First-principles data

formula & space group & case & functional & remark & highest optical phonon frequency at Γ [cm⁻¹] \\
\hline
rhombohedral BaPdAlIn & #160 & lattice fixed to that of BaPdZnIn & HSE06 & without LO-TO splitting & 250 \\